When a sheet of As2Te3 (C2/m) (1 layer) is calculated with PBE+D3(BJ), the VBM depth below vacuum is 4.71 eV.

When neutral As_i in gray arsenic (32-atom simulation cell, with respect to the elemental phases) is calculated with PBE, the ΔEf is 2.66 eV.

We ran SevenNet-0 (machine-learned potential) on monoclinic ordered Hf0.5Zr0.5GeO4 (#3) and found that its atomic volume is 12.6 Å3/atom.

When SnSi5N8 (Pm) is calculated with TPSS, the computed maximum bandgap in the neighbourhood of the Fermi energy is 3.108 eV and the computed E_LUMO − E_HOMO is 3.108 eV.

When an ultrathin sheet of rhombohedral ordered InSe0.5S0.5 (#160) (thickness 1 layer) is calculated with LDA (remark: doubtful), the E_vac − E_CBM is 4.92 eV.

We ran PBE on the L1₁-ordered PtCu (10-10) surface (6.3 Å thick film) and found that its DOS near EF (about ±0.2 eV) is 0.846 states/eV per atom.

We ran PBE+D3(BJ) on a neutral Ta-on-Mo antisite in TaMoS2Se2 (P3m1) (24-atom cell, from the pure elements) and found that its ΔEf is -0.52 eV.

We ran r2SCAN on the monoclinic ordered Ge0.75Sn0.25 (110) surface (#12) (8.0-Å-thick slab passivated with hydrogen) and found that its E_vac − E_CBM is 3.49 eV.

We ran optB88-vdW on an ultrathin sheet of monoclinic ordered Sb2Se1.5S1.5 (#10) (thickness 1 layer) and found that its VBM depth below vacuum is 5.93 eV.

When neutral V_Al (site 1 of 2) in trigonal Al1 Ga2 P3 (#156) (periodic cell with 36 atoms) is calculated with rSCAN, the total spin magnetic moment of the cell is 1.016 μ_B and the largest local spin magnetic moment μ_spin is 0.212 μ_B.

When rhombohedral S5 Se1 Sn3 (#146) is calculated with PBE+D3(BJ), the hole effective mass (harmonic mean over directions) is 0.754 m_0 and the mixing enthalpy with respect to P-3m1 SnS2 and P-3m1 SnSe2 is 3.075 meV per atom.

When tetragonal Al2 Bi1 La1 O6 (#123) is calculated with PBEsol (remark: doubtful), the average electron effective mass is 0.46 m_0.

We ran PBEsol on ScInO3 (C2/m) and found that its formation enthalpy is -2.64 eV per atom.

We ran SevenNet-l3i5 (machine-learned potential) on half-Heusler TiNiSi and found that its bulk modulus K is 189 GPa.

We ran PBEsol on rhombohedral Br3 Cl1 Cs6 O1 (#167) and found that its average electron effective mass is 0.37 m_0.

When cubic Ge6 Ni7 Zr4 (#229) is calculated with PBE, the DOS near EF (about ±0.4 eV) is 0.780 states/eV per atom.